a fit to the RPA's screening (on r2SCAN's bands) run on Tl3BSe3 (P21/m) finished: inverse range of the dielectric screening = 1.15 Å⁻¹
PBE run on Li2Pt (Fm-3m) finished: heat of formation = -0.23 eV/atom